First-principles data

crystal & symmetry & case & functional & remark & result & lab value \\
\hline
In5Bi2Te & I4/mcm & - & r²SCAN+rVV10, with independent particles & - & extinction coefficient κ of the film at a wavelength of 193 nm 1.92; film refractive index at 193 nm 0.46 & - \\
LaMoO4 & P21/c & temperature: 300, grain: 20 & hybrid DFT (HSE06) & - & lattice thermal conductivity along the c axis at 300 K (BTE, HSE06) 2.27 W/(m K) & - \\
naquite (FeSi) & - & - & PBEsol, quasi-harmonic to first order & - & PBEsol coefficient of linear thermal expansion (CLTE) at 300 K, averaged over the three axes 7.4 ppm/°C; average linear thermal expansion coefficient from 300 to 1000 K calculated with PBEsol 8.6 ppm/°C; thermodynamic Gruneisen parameter γth from PBEsol at T = 300 K 1.58; thermal pressure coefficient αK_T at 300 K (PBEsol) 5.21 MPa/K & linear thermal expansion coefficient = 13 10⁻⁶/K (298 K) \\
Sc4TaN5 & P63/mmc & - & DFT (r2SCAN) & - & rigidity modulus 185 GPa; Young's modulus 443 GPa & - \\
Ir2InB2 & Cmmm & - & DFT (r2SCAN) & - & atomic volume 12.3 Å3/atom & - \\
ZrVP & Pnma & - & phonons alone in r²SCAN, at 300 K & - & electron mean free path at 300 K 5.9 nm; electron-phonon resistivity ρe-ph at T = 300 K 42.70 uOhm cm & - \\
orthorhombic MgSiN2 & - & - & MPB, on r²SCAN with the gap of HSE06 & - & smallest centre-to-centre separation of a waveguide pair at λ = 1310 nm 2228 nm & - \\
Ho4BBr5 & C2/m & - & phonons alone in r²SCAN, at 300 K & - & electron mean free path λ at 300 K (r2SCAN) 4.8 nm & - \\
Li4ReO5 & I4/m & - & r²SCAN, for the best-conducting or the mean polarisation & - & ħω at interband Im ε = 1 (best-conducting or mean polarization) 0.87 eV; lowest plasmon energy (best-conducting or mean polarization) 1.85 eV & - \\
CaB4 & Pnma & temperature: 300, mass of: Ca, mass: 24.3 & Boltzmann equation in r²SCAN, with Ca's mass set to 24.3 & without scattering by electrons & r2SCAN lattice thermal conductivity κ_lat in the b direction at 300 K from the Boltzmann transport equation with one element's mass altered 37.06 W/(m K); κph ∥ c (300 K, phonon BTE, DFT-r2SCAN, modified mass for one element) 31.45 W/(m K) & - \\
TaVO4 & I41md & - & Boltzmann equation in the hybrid HSE06 & without scattering by spins & lattice thermal conductivity anisotropy ratio κ_max/κ_min at 300 K (BTE, HSE06) 1.05; lattice contribution to the thermal conductivity at 300 K, minimized over direction (Boltzmann equation, HSE06 hybrid functional) 12.22 W/(m K); directionally averaged HSE06 κL at 300 K 12.7 W/(m K) & - \\
Sc3As2Te & C2/m & - & DFT (r2SCAN) & - & atomic volume 22.1 Å3/atom & - \\
Hg3BeSe4 & I-42m & - & r²SCAN+rVV10 & - & atomic volume 25.3 Å3/atom & - \\
rock-salt YS & Fm-3m & - & DFT (r2SCAN) & - & smallest principal value of ħω_p 6.89 eV; intermediate-to-maximum principal plasma frequency ratio 1; flat-surface solar absorptance 20 %; visible light transmittance of a film 10 nm thick 78 %; plasmonic figure of merit −ε′/ε″ at 633 nm 4.66; reflectance (633 nm) 87 % & - \\
Fe2Co3Ga & P-3m1 & - & r²SCAN+DMFT at 600 K with a fixed double counting, paramagnetic, from the conductivity under 0.5 eV & - & DMFT plasma frequency from the optical conductivity below 0.5 eV 3.83 eV & - \\
Ni2V2O7 & P21/c & - & HSE06, on the structure from r²SCAN+U, of the electrons alone, at long wavelengths & - & index of refraction 2.110; optical anisotropy Δn 0.124 & - \\
ZnTiN2 & P3m1 & - & DFT (r2SCAN) & - & heat of formation -1.02 eV/atom & - \\
SrNb2O4 & Pbcm & - & first-order quasi-harmonic phonons in HSE06 (with r²SCAN's k-mesh correction) & - & HSE06 volume at 300 K including vibrational effects 13.36 Å3/atom; fraction of the positive contribution to thermal expansion canceled by modes with negative Grüneisen parameters at 300 K (HSE06) 0.00 % & - \\
CuMg2GaSe4 & I-42m & - & a photodiode's simulation (drift-diffusion, with HSE06's gap and AMSET on r²SCAN's bands) & - & photodiode f_3dB 23.27 GHz; bandwidth × quantum efficiency 23.27 GHz; J_sat 1590.4 A/cm²; photodiode quantum efficiency (QE) at 213 nm 100 % & - \\
ScMg8 & Cmcm & - & DFT (r2SCAN) & - & net magnetization 0.00 Bohr magnetons per atom & - \\
MnFe2Co3 & P4/mmm & - & r²SCAN+DMFT at 600 K with a fixed double counting, paramagnetic, with an assumed rate for phonons & - & ρ(T = 600 K) calculated within DMFT 101 uOhm cm; DFT+DMFT thermopower S(600 K) 7.7 μV/K & - \\
Sc3MgRh4 & Im-3m & - & DFT (r2SCAN) & - & heat of formation -0.97 eV/atom & - \\
(20-21) SrCu3Si2 surface & P6/mmm & - & DFT (r2SCAN) & - & surface energy 0.81 J/m^2 & - \\
Zr2SiN & P63/mmc & - & DFT (r2SCAN) & - & superconducting gap variation across the Fermi surface (r2SCAN, SOC-corrected where applicable) 58 %; clean-limit λL (r2SCAN, SOC-corrected where applicable) 47 nm; ξ0 (clean limit, r2SCAN + any SOC correction) 82 nm; λ⟨ω²⟩ (r2SCAN, with any SOC correction) 570 meV²; logarithmic average phonon frequency ω_log in r2SCAN, including any spin-orbit correction 18.2 meV & - \\
BaSn2O5 & Pbam & - & DFT (r2SCAN) & - & rigidity modulus 54 GPa; Young's modulus 141 GPa & - \\
BaCdO2 & Pnma & temperature: 300, carriers: electrons, doping: 19 & DFT (r2SCAN) & - & AMSET-calculated n-type mobility at 300 K along the axis with the second-highest mobility 91 cm2/V·s; relative contribution of polar optical phonons to electron scattering in the pure crystal at 300 K 100 %; Fröhlich scattering rate for electrons in the pristine material at 300 K 55.5 per ps; AMSET-calculated mobility at 300 K for an electron concentration of 10¹⁹ cm⁻³ 105 cm2/V·s; electron conductivity σn at 300 K (10¹⁹ electrons/cm³, AMSET) 169 S/cm; peak n-type thermoelectric power factor S²σ at 300 K along the most favorable axis, from AMSET 3.4 μW/(cm K²) & - \\
(001) Ba2CdSe3 surface & Pnma & - & r²SCAN+rVV10 & - & surface energy 0.53 J/m^2 & - \\
Na2HgGeO4 & I-4 & - & hybrid DFT (HSE06) & - & calculated smallest valence-to-conduction band separation at the same k-point 3.05 eV & - \\
Lu3CuO6 & P-1 & - & HSE06, of the electrons alone, at long wavelengths & - & index of refraction 2.156; optical anisotropy Δn 0.392 & - \\
(111) SrLaMgSbO6 surface & Pc & - & DFT (r2SCAN) & - & surface energy 1.42 J/m^2 & - \\
Hf4SiN3 & P63/mmc & - & DFT (r2SCAN) & - & mass per unit volume 12.35 g/cm³; E_hull (compound itself excluded from the hull) 126 meV atom⁻¹; crystal binding energy relative to isolated atoms 7.09 eV/atom; Fermi-level density of states 0.35 per eV per atom & - \\
Pd3AgBi & P21/m & - & DFT (r2SCAN) & - & net magnetization 0.00 Bohr magnetons per atom & - \\